With DFT (r2SCAN), we obtain for a Ga atom (bonded to 4 O; to 5 O without the defect; 2.23 Å from the defect) at an O vacancy holding two H (charge 0; as two H on metals; the missing O was bonded to 2 Ga and 1 Zn; nearest metals Zn at 1.8 Å, Ga at 2.0 Å, Ga at 2.2 Å, In at 3.6 Å and Zn at 3.7 Å) in amorphous InGaZnO4 (cooled at 270 K/ps) (remark: such values missed their lab check; a learned potential made the glass; includes a lasting rearrangement of the glass) a NQCC C_Q for Ga-71 of 29.1 MHz and an electric-field-gradient (EFG) asymmetry η of 0.74. Calculations on a Ga atom (bonded to 5 O; 3.94 Å from the defect) at interstitial H (charge -1; as H on metal; nearest metals Ga at 1.7 Å, Ga at 1.8 Å, Ga at 2.3 Å, Ga at 2.8 Å and In at 3.3 Å) in amorphous oxide of In and Ga in the atomic ratio 1:5 with DFT (r2SCAN) (remark: such values missed their lab check; a learned potential made the glass; usually not the lowest form at this charge) yield a NQCC C_Q for Ga-71 of 16.8 MHz and an electric-field-gradient (EFG) asymmetry η of 0.75. Calculations on a Ga atom (bonded to 4 O; 3.19 Å from the defect) at interstitial H (charge -1; as a hydroxyl; nearest metals In at 2.5 Å, In at 2.5 Å, In at 2.8 Å, In at 3.0 Å and In at 3.1 Å) in amorphous oxide of In and Ga in the atomic ratio 3:1 with HSE06 on r²SCAN geometries (remark: such values missed their lab check; a learned potential made the glass; it may ionize in a larger cell; metals trap two of the electrons, and in HSE06 such forms are almost never as stable as charge +1; includes a lasting rearrangement of the glass; the sign means little, as η is near 1) yield a NQCC C_Q for Ga-71 of 18.6 MHz. With DFT (r2SCAN), we obtain for a Ga atom (bonded to 4 O; 3.04 Å from the defect) at an O vacancy holding one H (charge +1; as H on metal; the missing O was bonded to 1 Ga and 3 Zn; nearest metals Ga at 1.7 Å, Zn at 2.1 Å, Zn at 2.1 Å, Zn at 2.3 Å and Ga at 3.0 Å) in amorphous In-Ga-Zn oxide (In:Ga:Zn = 1:3:2) (remark: such values missed their lab check; a learned potential made the glass) a NQCC C_Q for Ga-71 of 15.6 MHz and an electric-field-gradient (EFG) asymmetry η of 0.27. With HSE06 on r²SCAN geometries, we obtain for a Ga atom (bonded to 6 O at 1.89 to 2.14 Å) in a-Ga<sub>2</sub>O<sub>3</sub> (defect-free, quenched sample 4) (remark: such values missed their lab check; a learned potential made the glass) a NQCC C_Q for Ga-71 of -17.6 MHz. Calculations on a Ga atom (bonded to 4 O; 3.46 Å from the defect) at an O vacancy holding one H (charge -1; as H on metal; the missing O was bonded to 1 In, 1 Ga and 1 Zn; nearest metals In at 2.0 Å, Zn at 2.1 Å, Ga at 2.6 Å, Ga at 3.2 Å and Zn at 3.5 Å) in amorphous In-Ga-Zn oxide (In:Ga:Zn = 1:2:1) with HSE06 on r²SCAN geometries (remark: such values missed their lab check; a learned potential made the glass; metals trap two of the electrons, and in HSE06 such forms are almost never as stable as charge +1; includes a lasting rearrangement of the glass) yield a NQCC C_Q for Ga-71 of 19.6 MHz. Calculations on a Ga atom (bonded to 5 O; 2.96 Å from the defect) at interstitial H (charge +1; as a hydroxyl; nearest metals Ga at 2.4 Å, Ga at 2.4 Å, Ga at 2.7 Å, Ga at 2.8 Å and Ga at 3.0 Å) in amorphous oxide of In and Ga in the atomic ratio 1:2 with HSE06 on r²SCAN geometries (remark: such values missed their lab check; a learned potential made the glass; includes a lasting rearrangement of the glass) yield a NQCC C_Q for Ga-71 of 22.3 MHz. Calculations on a Ga atom (bonded to 4 O at 1.79 to 1.95 Å) in non-crystalline In–Ga–Zn oxide with [In]:[Ga]:[Zn] = 3:1:2 (defect-free, quenched sample 4) with DFT (r2SCAN) (remark: such values missed their lab check; a learned potential made the glass) yield a NQCC C_Q for Ga-71 of 24.2 MHz and an electric-field-gradient (EFG) asymmetry η of 0.59. Calculations on a Ga atom (bonded to 4 O; 3.02 Å from the defect) at an O vacancy (charge 0; the missing O was bonded to 3 In; nearest metals In at 1.6 Å, In at 2.0 Å, In at 2.2 Å, Ga at 3.0 Å and Zn at 3.2 Å) in non-crystalline In–Ga–Zn oxide with [In]:[Ga]:[Zn] = 4:2:3 with LAK on r²SCAN geometries (remark: such values missed their lab check; a learned potential made the glass) yield a NQCC C_Q for Ga-71 of 9.5 MHz. Calculations on a Ga atom (bonded to 5 O; to 4 O without the defect; 4.00 Å from the defect) at an O vacancy (charge +2; the missing O was bonded to 1 In and 3 Zn; nearest metals In at 1.6 Å, Zn at 2.5 Å, Zn at 2.5 Å, Zn at 2.7 Å and Ga at 3.0 Å) in non-crystalline In–Ga–Zn oxide with [In]:[Ga]:[Zn] = 1:1:4 with HSE06 on r²SCAN geometries (remark: such values missed their lab check; a learned potential made the glass) yield a NQCC C_Q for Ga-71 of 13.9 MHz.